DFT results

1. rutile GeO2 [P42/mnm], Al on Ge's site next to a vacancy of O, charge 0, spin 1/2, about C2v symmetry, nucleus: Ge with 6 O at 1.87 to 1.91 Å, 3.42 Å from the atom with the most spin, mean of 4 alike: HSE (remark: this charge is never the stable one; the isotropic part lacks core polarization) isotropic ⁷³Ge hyperfine coupling a -12.3 MHz, axial ⁷³Ge hyperfine coupling b (A∥ = a + 2b) -0.30 MHz